Computed values

When TiNbO4 [Cmmm] (double counting: following, kelvin: 600) is calculated with PBEsol+DMFT at 600 K, paramagnetic, the DMFT gap in the paramagnetic phase is 0.0 eV, the DMFT mass enhancement is 1.2, the coefficient of the T-linear electronic heat capacity per formula unit in DMFT is 10.0 mJ/(mol K²), the max. long-lived local moment mz (DMFT, PM phase) is 0.2 μ_B and the maximum DMFT instantaneous local moment √⟨m_z²⟩ is 1.45 μ_B.